Computed values

| Formula | Case | Functional | Remark | ²H QCC (C_Q) [MHz] | EFG asymmetry parameter η |
|---|---|---|---|---|---|
| Ga-Zn-O in the amorphous phase (Ga:Zn at. ratio 1:1) | H atom (of a hydroxyl; nearest O at 0.973 and 2.10 Å; its O has Ga at 1.86 Å (which has 4 O), Zn at 1.95 Å (4 O)) at interstitial H (charge +1; as a hydroxyl; nearest metals Ga at 2.4 Å, Zn at 2.6 Å, Zn at 2.9 Å, Ga at 3.2 Å and Zn at 3.2 Å) | LAK on r2SCAN geometries | such values missed their lab check, which had only other elements; a learned potential made the glass; includes a lasting rearrangement of the glass | 0.271 | 0.09 |